Simulation summary

Within DFT (r2SCAN), a Zn atom (bonded to 4 O; 3.44 Å from the defect) at interstitial H (charge +1; as a hydroxyl; nearest metals Zn at 2.4 Å, Zn at 2.4 Å, Zn at 2.5 Å, In at 2.7 Å and Zn at 2.7 Å) in amorphous In-Zn oxide (In:Zn = 1:5) (remark: not checked against measurements; a learned potential made the glass; without the cell's charged background, about 0.2 eV higher per unit of positive charge; with the core hole its sign may differ) is found to have an initial-state Zn 1s core-level binding energy shift relative to the Zn average in the defect-free film of 0.24 eV and an initial-state chemical shift of the Zn 1s XPS binding energy from the same atom's defect-free value of 0.16 eV. a single Ni adatom on a free-standing 2H WSe₂ monolayer with 2% in-plane biaxial compression was studied in r2SCAN+rVV10 (remark: such values missed their lab check), where its transition level ε(+/0) measured from the VBM equals -0.14 eV, its transition level ε(+/0) measured down from the CBM equals 1.91 eV and its vacuum-referenced (+1/0) charge transition level equals -5.41 eV.